Formula, Symmetry, Case, Method, Isotropic HFCC for ¹³C [MHz], ¹³C anisotropic hyperfine parameter b (A∥ = a + 2b) [MHz], Voronoi spin population of the atom [electrons]
cubic diamond (C), -, "boron-sulfur pair (B_C–S_C), charge 0, spin 1/2, about Cs symmetry, nucleus: C with 3 C at 1.51 to 1.54 Å and 1 S at 1.76 Å, 1.76 Å from the atom with the most spin", DD-PBE0 on HSE06 geometries, 114, 6.29, 0.060
4H-SiC, P63mc, "vanadium (V, which isn't a vacancy) on Si's site, 4H polytype, charge -1, spin 1, on the quasi-cubic site of Si, about C3v symmetry, nucleus: C with 4 Si at 1.90 to 1.91 Å, 3.06 Å from the atom with the most spin", PBEsol on HSE06 geometries, -0.72, 0.60, 0.000